P substituting for Ru at the coincidence interface of RuAl(110) with N-terminated TiN(111), one solute atom per 1.64 nm², matched at 13:21 surface cells, rotated by 11.3°, TiN strained by 1.7% and -1.2%; r²SCAN (remark: not checked against measurements; an idealized interface, with no sites tried inside the TiN; the host has moments that may be an artifact); free-surface segregation energy (substitutional, bulk RuAl reference, solute on the RuAl fracture face, negative = binding) -1.97 eV